Simulation summary

crystal	space group	system	method	remark	result
the aqueous oxidation of the Ge-Ge bond of GeH2(GeH3)-GeH3 (a cluster model of germanium) by H2O2 with F⁻	-	3 further explicit waters, etchant at 1 mol/L, its parts already together, one-step oxidation	ωB97M-V/SMD//B3LYP-D4	this method missed its lab check; probably too high, as this functional overestimates saddles with a long O-O bond; ωB97M-V's barriers for Ge and SiGe are far above those from measured etch rates	gas-phase electronic term ΔE‡_gas of the Gibbs energy of activation at 25 °C 123.6 kJ/mol; ΔΔG‡_solv (continuum model, 25 °C) 4.4 kJ/mol; zero-point energy contribution to the Gibbs free energy of activation at 25 °C -5.2 kJ/mol; thermal enthalpy contribution to the Gibbs free energy of activation at 25 °C 4.0 kJ/mol; ΔG‡ − ΔH‡ at 25 °C (entropic term, −TΔS‡) 45.0 kJ/mol
MgO	Fm-3m	interstitial Ni, in the lowest form on its migration path	r2SCAN	not checked against measurements	Ω_rel at q = 0 23.4 Å³